Calculated properties

Task: estimate the HSEsol result for La3PSe2(001) (space group Immm, #71) (12.8 Å thick).
Answer: electron work function 2.5 eV

Task: estimate the PBEsol result for Bi5Sb7(010) (space group Cm, #8) (19.9 Å thick).
Answer: electron work function 4.3 eV

Q: What does HSE06 give for Rh3NiGa2(110) (space group P4/mmm, #123) (8.4 Å thick)?
A: The electron work function is 4.6 eV.

Task: estimate the HSE06 result for the (110) surface of Ba2AuCu (space group Amm2) (9.7 Å film).
Answer: electron work function 2.3 eV

Q: What does HSEsol give for the (110) surface of Ti4Ga5Sn (space group P4/m) (9.0 Å film)?
A: The electron work function is 3.7 eV.

Q: What does LDA give for BaNi3(11-20) (space group R-3m, #166) (6.1 Å thick)?
A: The electron work function is 2.6 eV.

Task: estimate the BEEF-vdW result for a film with its surfaces parallel to the (0001) planes of RuIr2Co2 (approximately 10 Å thick, indexed in the ordered unit cell, with Rh on the outermost Ir sites).
Answer: electron work function 5.3 eV

Q: What does HSE06 give for LaIr2B2C(100) (space group I4/mmm, #139) (5.8 Å thick) (remark: doubtful)?
A: The electron work function is 4.1 eV.

Task: estimate the r2SCAN result for CrNi5(110) (space group P4/mmm, #123) (5.2 Å thick) (remark: doubtful).
Answer: electron work function 4.8 eV

Q: What does LDA give for D024 TiNi3(0001) (18.5 Å thick)?
A: The electron work function is 5.1 eV.

Task: estimate the optB88-vdW result for Co4Pd(10-11) (space group R-3m, #166) (6.6 Å thick).
Answer: electron work function 4.5 eV

Q: What does r2SCAN give for the (010) surface of IrPdSi2 (space group P21/m) (10.5 Å film)?
A: The electron work function is 4.8 eV.